Calculated properties

Crystal; Symmetry; System; Functional; Remark; Magnetization M [μB/atom]
CoCuFe2; P2/m; (001)-plane biaxial strain: +3.6%; PBE; -; 1.74
CrN2Ta; P-3m1; -; PBE; doubtful; 0.37